Compound & Space group & Method & Remark & ΔE (vs. Cmmm phase) [meV per atom] \\
\hline
niobium silicide NbSi & F-43m & rSCAN & doubtful: it includes the strain energy of another functional's geometry & 1204 \\